DFT results

Compound & Case & Method & E$_{ZPL}$ (electron capture, initial charge +2) [eV] & Reorganization energy for electron capture by the q = +2 defect [eV] & Mean phonon energy ħω for electron capture at q = +2 [meV] & Lower bound to the Huang-Rhys S factor for electron capture at a centre in charge state +2 & Classical NMP barrier (e⁻ capture, initial charge state +2) [eV] & Luminescence peak if a centre of charge +2 captures an electron radiatively [eV] \\
\hline
moissanite-6H (silicon carbide) & vacant silicon site, Wyck. 2b, frac. coords. 1/3 2/3 0.17 & HSE06 & 1.49 & 0.33 & 95 & 3.5 & 0.99 & 1.15 \\